First-principles data

formula  space group  method  remark  calculated band gap [eV]  observed
GaTaW₈Se₆S₁₂  P6₃/mmc  HSE06  -  1.82  -
BaTb₂S₄  Pnma  HSE06  4f levels left out  2.62  -
Ti₁₂GeW₂O₃₂  Fmmm  HSE06  -  3.49  -
KBa₂AsO  Pnma  HSE06  -  1.38  -
rock-salt YN  Fm3̄m  HSE06  -  1.08  band gap = 1.5 eV
Ca₇Bi₂SiO₆  Ccce  HSE06  -  1.85  -
KCuIn₂S₄  I4̄2m  PBEsol  -  0.24  -
Mg₃W₂TeO₁₂  P2/c  HSE06  -  4.80  -
SnONH  R3m  HSE06  -  3.42  -
Zn₂NiRe₂TeO₁₄  P3̄1c  HSE06  -  2.81  -
MgZnBe₂Te₄  I4̄  HSEsol  -  2.71  -
CaTe2O7  Imma  HSE06  -  2.85  -